Calculated properties

Calculations on the reaction F* + MoOCl4 → MoOFCl4* (bound by one of its O in the place of that F) on amorphous Al2O3 with 7.2 F per nm² (1.11 nm² cell) with r²SCAN+rVV10 (remark: one patch of a glass that a learned potential made; the slab has a lower form) yield a Mo-F distance at the transition state (a bond that the reaction forms) of 2.04 Å, a O-Al distance at the transition state (a bond that the reaction forms) of 1.83 Å, a F-Al distance at the transition state (a bond that the reaction breaks) of 2.43 Å and a lower bound on the transition state's imaginary frequency of 117 cm-1.